{"compound": "a-Ta0.84Al0.16O2.34", "method": "r2SCAN+rVV10", "remark": "a learned potential made the glass; this method failed its lab check; its conductivities tend to be low", "Allen-Feldman thermal conductivity at 300 K [W m⁻¹ K⁻¹]": 0.657, "thermal diffusivity α at 300 K [mm²/s]": 0.304}
{"compound": "a-Zn0.36Sn0.3Ga0.29In0.05O1.47", "method": "r2SCAN+rVV10", "remark": "a learned potential made the glass; this method failed its lab check; its conductivities tend to be low", "Allen-Feldman thermal conductivity at 300 K [W m⁻¹ K⁻¹]": 0.817, "thermal diffusivity α at 300 K [mm²/s]": 0.313}